{"compound": "Co diffusing along the (11-24)[1-100] STGB of hcp Ru", "method": "r2SCAN", "remark": "this method missed its lab check", "sum of migration energy along [1-100] and any defect formation energy [eV]": 2.53, "sum of migration energy along [22-4-3] and any defect formation energy [eV]": 2.23, "minimum activation energy over directions, referenced to bulk diffusion [eV]": -2.57, "Q_gb,min − Q_bulk + E_seg [eV]": -2.98}
{"compound": "Mg diffusion along the Σ11 symmetric tilt grain boundary of fcc Rh with boundary plane (113) and tilt axis [1-10]", "method": "RPBE", "remark": "the same calculation in r2SCAN missed its lab check", "sum of migration energy along [1-10] and any defect formation energy [eV]": 2.25, "sum of migration energy along [33-2] and any defect formation energy [eV]": 2.97, "minimum activation energy over directions, referenced to bulk diffusion [eV]": -1.07, "Q_gb,min − Q_bulk + E_seg [eV]": -1.27}